First-principles data

Q: What does MACE-MPA-0 (machine-learned potential) give for Mg5SSe4 (I4/mmm, no. 139)?
A: The volume is 20.2 Å³ per atom.

Task: estimate the M06-SX result for Ge2Se3Sr (P-3m1, no. 164).
Answer: volume 25.4 Å³ per atom

Task: estimate the HSE result for the Sc-Au-In compound Sc4Au3In (R-3m, no. 166).
Answer: volume 20.2 Å³ per atom

Task: estimate the LDA result for the Zr-Ir-Rh-Ni compound ZrIrRhNi (Pmmm, no. 47).
Answer: volume 14.1 Å³ per atom

Q: What does LDA give for GeSc3Se2 (Immm, no. 71) (uniaxial [100] strain of +1.5%)?
A: The volume is 19.4 Å³ per atom.

Task: estimate the r²SCAN result for the rubidium cesium oxide RbCsO6 (Cmmm, no. 65).
Answer: volume 19.7 Å³ per atom

Task: estimate the PET-OMAD-S (machine-learned potential) result for InB3Sb2As2 (R3m).
Answer: volume 18.9 Å³ per atom

Q: What does r²SCAN+SOC give for Cs2SeF2Cl4 (I4/mmm) (+1.5% uniaxial strain along [110])?
A: The volume is 29.3 Å³ per atom.

Q: What does SOGGA11 give for the calcium nickel copper silicide CaNiCuSi2 (I-4m2, no. 119)?
A: The volume is 17.0 Å³ per atom.

Task: estimate the r²SCAN+rVV10 result for WNbS2TeSe (Pm).
Answer: volume 21.3 Å³ per atom

Task: estimate the GGA-PBEsol result for Mg2BeN2 (I4/mmm).
Answer: volume 10.6 Å³ per atom

Task: estimate the SCAN+rVV10 result for the titanium silver nitride Ti3AgN (P6_3/mmc, no. 194).
Answer: volume 14.0 Å³ per atom